Simulation summary

At the r2SCAN+rVV10 level, a monolayer of SnTe isostructural with SnS (at +2% biaxial strain, uniform polarization reversal at fixed lattice, s is the path length over all atoms) (remark: not checked against measurements) shows an energy at reaction coordinate s = 0.08 Å with respect to the initial structure of 4.6 meV per 4-atom cell, an energy at reaction coordinate s = 0.18 Å with respect to the initial structure of 14.4 meV per 4-atom cell, an energy at reaction coordinate s = 0.27 Å with respect to the initial structure of 21.2 meV per 4-atom cell, an energy at reaction coordinate s = 0.34 Å with respect to the initial structure of 22.7 meV per 4-atom cell and an energy at reaction coordinate s = 0.44 Å with respect to the initial structure of 22.4 meV per 4-atom cell.